Simulation summary

According to r²SCAN+rVV10, a surface W atom (bonded to H and 10 W; level with the adsorbate-free surface's top heavy atom; one of 2 alike) beside reacted HI (split into I (on W) and H (on W)) on adsorbate-free W(110) (θ = 0.88 nm⁻²) (remark: other products may be lower) has a length of the W–H bond of 1.89 angstrom, a shortest W–W bond length of 2.69 angstrom and an upper end of the W–W bond-length range of 3.17 angstrom.